Computed values

compound, space group, system, method, remark, result, experiment
TiO2-II, Pbcn, -, r²SCAN+rVV10, -, theoretical E_g (direct) 3.10 eV, "TiO2 (anatase, I41/amd): smallest direct gap 3.5 eV"
Li9Mg8Ni2, Cmmm, -, r²SCAN, -, shear modulus μ 15 GPa; modulus of elasticity 39 GPa, -
NiHf6Te8, R-3, -, r²SCAN, -, ΔH_f -0.77 eV atom⁻¹, -
MoTeS, Pnnm, -, HSE06, -, theoretical VBM–CBM gap 1.07 eV, -
Sc4Ta3C7, R-3m, -, PBEsol, -, mean atomic volume 11.6 Å^3/atom, -
Co2Ni5Si, P4/mmm, -, r²SCAN, -, shear modulus μ 100 GPa; modulus of elasticity 262 GPa, -
AlN, Cmc21, (010) surface plane, r²SCAN, -, E_surf 2.09 J/m^2, -
Ba7CuNb16O48, Pm, -, r²SCANh, -, ΔH_f -3.03 eV atom⁻¹, -
SrO, P63/mmc, (11-216) surface plane, r²SCAN, "on (1 1 −2 16), C next to Sr, H to O", r²SCAN co-adsorption energy of adjacent CH4 fragments -0.12 eV, -
CsHf3Ru3Ir8Sb2, P4/mmm, -, r²SCAN, -, mean atomic volume 18.9 Å^3/atom, -
ThMnCo4, F-43m, -, r²SCAN, -, largest local moment 3.95 μ_B; saturation magnetisation μ_0M_s 1.24 T; abs(P(E_F)) 82 %, -
Cu2CdGeTeSe3, Cm, (001) surface plane, r²SCAN+rVV10, may be polar, E_surf 0.86 J/m^2, -
Ag3As, Pmmn, -, r²SCAN, -, ΔH_f 0.09 eV atom⁻¹, -
K3TaTe4, I-43m, (100) surface plane, r²SCAN+rVV10, -, E_surf 0.27 J/m^2, -
Ba6La2Al3IrO15, Cmc21, (010) surface plane, r²SCAN, -, valence band maximum below the vacuum level 1.19 eV, -
Zr2SnN, P63/mmc, -, r²SCAN, -, ΔH_f -1.22 eV atom⁻¹, -
Ta3Co20B6, Fm-3m, (111) surface, r²SCAN, -, vacuum work function 4.64 eV, -
Sc10C5Sb4HF, P-3m1, -, r²SCAN, -, Wulff shape elongation 1; ECS flatness 5.64; dominant facet family's share of the equilibrium crystal shape (ECS) area 76 %; mean specific surface energy of the Wulff polyhedron 0.43 J/m^2, -
CaAuGa, Pnma, -, r²SCAN, -, bulk modulus B 72 GPa, -
scheelite-type BaMoO4, I41/a, -, r²SCAN, -, ΔH_f -2.76 eV atom⁻¹, formation enthalpy -1507.5 kJ/mol (298 K)
K4Mg2SiAs4, I-42m, -, DD-r²SCANH with spin-orbit coupling, -, DD-r²SCANH E_g(min. direct) − E_g(fundamental) 0.36 eV, -
Al2SnSi2O8, P-3, -, r²SCAN, -, mean atomic volume 13.6 Å^3/atom, -
Cs4Ta3VN8, P-4, -, r²SCAN, -, mean atomic volume 20.6 Å^3/atom, -
ZnAl2SiN4, Pmn21, -, HSE06, -, theoretical VBM–CBM gap 5.19 eV, -
1T-CrTe2, P-3m1, -, r²SCAN+D4, -, shear modulus μ 16 GPa; modulus of elasticity 41 GPa, -
TlBa6Lu2Ta3O18, P-3, (01-13) surface plane, r²SCAN, -, E_surf 1.18 J/m^2, -
CsTb5S8, C2/m, -, r²SCAN+rVV10, -, mean atomic volume 27.2 Å^3/atom, -
Fe2CoPb, Cmcm, -, r²SCAN, -, largest local moment 2.93 μ_B; saturation magnetisation μ_0M_s 1.45 T; abs(P(E_F)) 24 %; min(E_non-FM) − E_FM 45 meV per magnetic atom, -
beta-SnWO4, -, -, r²SCAN, -, density 6.10 g/cm3; energy relative to competing phases 28 meV per atom; cohesive energy 5.76 eV atom⁻¹, -
titanite-type CaSi2O5, C2/c, -, HSE06, -, theoretical E_g (direct) 7.27 eV, -
(As4S5)(S8)3, P1, -, r²SCAN+rVV10, -, mean atomic volume 27.5 Å^3/atom, -
ordered Sr0.5Ca0.5I2, P212121, -, r²SCAN+rVV10, -, magnetic moment 0.00 μ_B/atom, -